Calculated properties

Within DFT-r2SCAN, the (110) NiIr4W5 surface (No. 123) (slab thickness = 5.8 Å) is found to have a DOS near EF (about ±0.2 eV) of 0.829 states/eV per atom.